orthorhombic MgSe₂ in Pnnm, #58 | DFT (LDA) | computed lowest direct band-gap energy E_dir: 1.065 eV
Sr3PbO4 in Amm2 | PET-OMat-S (machine-learned potential) | average volume per atom: 18 A^3/atom
BiSb3Se6 in Pm | HSE06+D3(BJ) | average volume per atom: 26 A^3/atom
orthorhombic ordered Ga₀.₅Al₀.₅BN₂ in Amm2, #38 | optB86b-vdW | speed of sound (shear waves, polycrystal): 6.376 km/s | θ_D^el: 1037 K